{"formula": "Ti2NbCN2", "sg": "Imm2, no. 44", "xc": "GGA-PBEsol", "formation energy from the elements [eV per atom]": -1.43}
{"formula": "TiZr3Nb2N6", "sg": "P-6m2, no. 187", "xc": "GGA-PBEsol", "formation energy from the elements [eV per atom]": -1.65}
{"formula": "AgCu2PSe4", "sg": "I-42m, no. 121", "xc": "WC", "formation energy from the elements [eV per atom]": -0.12}
{"formula": "La2PtAu", "sg": "R3m, no. 160", "xc": "WC", "formation energy from the elements [eV per atom]": -0.81}
{"formula": "Sn5SSe2Te2", "sg": "R3m, no. 160", "xc": "PET-OMAD-S (machine-learned potential)", "formation energy from the elements [eV per atom]": -0.38}
{"formula": "InGa4P4Sb", "sg": "R3m, no. 160", "xc": "PBEsol+D3(BJ)", "remark": "doubtful: it includes the strain energy of another functional's geometry", "formation energy from the elements [eV per atom]": -0.21}
{"formula": "V3MoW", "sg": "Cmcm, no. 63", "xc": "GAM", "formation energy from the elements [eV per atom]": -0.04}
{"formula": "Sr2MgPbTe4", "sg": "P2/m", "xc": "PET-OMAD-S (machine-learned potential)", "formation energy from the elements [eV per atom]": -1.12}